Computed values

B3LYP-D4/C-PCM with 12 explicit outer waters gives the neutral complex [Mg(C6H4O2)(H2O)4] in water (octahedral, singlet, ligand bound by 2 phenolic O; ligand, in any protonation state: catecholate) a mean bond length from Mg to the ligand's phenolic O of 2.054 Å, an average Mg–O distance to the coordinated water molecules of 2.128 Å, a nHB donated to outer-shell waters of 7 and a hydrogen-bond number NHB (donor: outer waters, acceptor: solute) of 6.